r2SCAN+rVV10 predicts that NiPS3 (nickel phosphorus trisulfide) (C2/m) has a rms displacement along one axis at 0 K (Ni) of 0.047 Å, a rms displacement along one axis at 0 K (P) of 0.045 Å and a rms displacement along one axis at 0 K (S) of 0.051 Å. r2SCAN predicts that NdPd3S4 (Pm-3n) has a mean on site force constant (Nd) of 85 N/m, a mean on site force constant (Pd) of 140 N/m and a mean on site force constant (S) of 148 N/m.